Simulation summary

hexagonal ScAlCO (10$\bar{1}$0) (P6$_3$mc)
functional: r²SCAN
surface formation energy: 1.62 J/m2

orthorhombic CdHf$_2$O$_5$ (100) (Cmcm)
functional: r²SCAN
surface formation energy: 1.03 J/m2

C19N (P-1), (010) surface, another cut
functional: r2SCAN+rVV10
remark: may be polar
surface formation energy: 3.43 J/m2

perovskite BiInO$_3$ (100) (Pna2$_1$)
functional: r²SCAN
surface formation energy: 0.92 J/m2

tetragonal Ti$_2$Co$_2$In (110) (P4/mbm)
functional: r²SCAN
surface formation energy: 1.78 J/m2

Ti3N2 (R-3c), (10-14) surface
functional: r²SCAN
surface formation energy: 2.49 J/m2

tetragonal NiPd$_6$Sb (101) (P4/nmm)
functional: r²SCAN
surface formation energy: 1.54 J/m2

V2Fe4BeSi (P4/mmm), (110) surface, no spin
functional: r²SCAN
surface formation energy: 3.84 J/m2

rhombohedral Be$_5$CN$_2$ (01$\bar{1}$2) (R$\bar{3}$m)
functional: r²SCAN
surface formation energy: 1.08 J/m2

trigonal PdAs$_2$O$_6$ (10$\bar{1}$1) (P$\bar{3}$1m)
functional: r²SCAN
surface formation energy: 0.99 J/m2

SnGe (Pmma), (102) surface
functional: r²SCAN
surface formation energy: 0.70 J/m2

tetragonal Ca$_3$La$_2$Fe$_2$Nb$_2$As$_2$N$_6$S (001) (I4/mmm)
functional: GGA-PBEsol
surface formation energy: 0.64 J/m2

monoclinic CuFe$_2$SnC$_2$O$_4$F$_{12}$ (10$\bar{2}$) (C2/c)
functional: r2SCAN+rVV10
surface formation energy: 0.60 J/m2

MgZn3O4 (I-42m), (112) surface
functional: r²SCAN
surface formation energy: 1.55 J/m2

Sc2Co2Pd2CdIn (P4mm), (001) surface
functional: r²SCAN
surface formation energy: 1.54 J/m2

CaMg5Zn3P6 (P31m), (10-10) surface
functional: r²SCAN
surface formation energy: 0.87 J/m2

tetragonal Mn$_2$FeCuN (111) (P4/mmm)
functional: r²SCAN
surface formation energy: 1.90 J/m2

cubic Mn$_{23}$B$_6$ (100) (Fm$\bar{3}$m)
functional: r²SCAN
surface formation energy: 2.40 J/m2

cubic CsK$_2$As (210) (Fm$\bar{3}$m)
functional: r2SCAN+rVV10
remark: perhaps lowered by a distortion
surface formation energy: 0.39 J/m2

triclinic KV$_3$Te$_3$ (011) (P$\bar{1}$)
functional: r2SCAN+rVV10
surface formation energy: 0.29 J/m2

orthorhombic NdFeO$_3$ (112)
functional: r²SCAN
surface formation energy: 1.22 J/m2

monoclinic BaCa$_2$LaMnFeNb$_2$O$_{12}$ (010) (Cc)
functional: r²SCAN
surface formation energy: 1.32 J/m2

rhombohedral Nb$_3$O (10$\bar{1}$1) (R$\bar{3}$c)
functional: r²SCAN
surface formation energy: 2.14 J/m2

tetragonal LiYO$_2$ (001)
functional: r²SCAN
surface formation energy: 0.75 J/m2

WFe5B2 (I4/mcm), (101) surface
functional: r²SCAN
surface formation energy: 1.98 J/m2

tetragonal Fe$_4$Co$_4$C (103) (I4/mmm)
functional: r²SCAN
surface formation energy: 2.23 J/m2

hexagonal Ti$_2$N$_2$Se (0001) (P6$_3$/mmc)
functional: r²SCAN
surface formation energy: 0.54 J/m2

tetragonal Hg$_2$SnS$_4$ (112) (P$\bar{4}$2m)
functional: r2SCAN+rVV10
surface formation energy: 0.43 J/m2

palmierite-type Sr$_3$V$_2$O$_8$ (11$\bar{2}$0)
functional: r²SCAN
surface formation energy: 0.79 J/m2

tetragonal Ag$_4$TeO$_5$ (110) (I$\bar{4}$m2)
functional: r²SCAN
surface formation energy: 0.64 J/m2

orthorhombic Ba$_2$ZnSb$_2$ (110) (Ibam)
functional: r²SCAN
surface formation energy: 0.45 J/m2

tetragonal Ta$_7$Ir$_6$Cu (001) (P4/mmm)
functional: r²SCAN
surface formation energy: 2.35 J/m2